{"compound": "Si(0)–Si(+2)–O pathway for silicon migration at the rough interface of (001)-oriented silicon with SiO2 (entry 30: Si–Si = 2.35 Å, Si–O–Si = 144°)", "method": "HSE06 (CP2K, on relaxed structures)", "formation energy referenced to the atom in crystalline Si [eV]": 4.33}
{"compound": "As hopping along Si⁴⁺-O-Si⁴⁺ in amorphous SiO2, model A (across 1: Si-O-Si 119°)", "method": "HSE06", "formation energy referenced to the atom in crystalline Si [eV]": 3.38}
{"compound": "Si⁰→Si²⁺→O migration step of Ge in the Si(001)/SiO2 interface structure (entry 47 of model A, with Si–Si = 2.36 Å and ∠(Si–O–Si) = 147°)", "method": "HSE06", "formation energy referenced to the atom in crystalline Si [eV]": 3.82, "ΔE of the hop [eV]": -0.450, "Em [eV]": 0.41}
{"compound": "S hopping along O-Si⁴⁺-O in amorphous SiO2 with an oxygen vacancy (around 128: Si-O-Si 166° and 131°)", "method": "HSE06", "formation energy referenced to the atom in crystalline Si [eV]": 0.08, "ΔE of the hop [eV]": -0.270, "Em [eV]": 2.11}
{"compound": "B migration along the Si³⁺–O–Si⁴⁺ bridge at the Si(001)/SiO2 interface (model B, across site 5, ∠Si–O–Si = 137°)", "method": "HSE06", "formation energy referenced to the atom in crystalline Si [eV]": 2.95}